Computed values

r2SCAN+rVV10 predicts that Ga-site Hg (Hg_Ga) in hexagonal YGaO3 (P63cm, #185) (1 in 6) has a total spin magnetic moment of the cell of 1 μ_B and a largest single-site spin moment (m_max) of 0.193 μ_B.